compound & system & theory & remark & NQCC C_Q for ¹⁷O [MHz] \\
\hline
amorphous InGaZnO4 of low density (5.24 g/cm³) & O atom (bonded to 2 In, 1 Ga and 1 Zn; 2.87 Å from the defect) at interstitial H (charge -1; as H on metal; nearest metals Zn at 1.8 Å, In at 1.9 Å, Zn at 2.7 Å, Ga at 2.7 Å and In at 2.8 Å) & HSE06 on r2SCAN geometries & such values missed their lab check; a learned potential made the glass; usually not the lowest form at this charge; includes a lasting rearrangement of the glass & 2.53 \\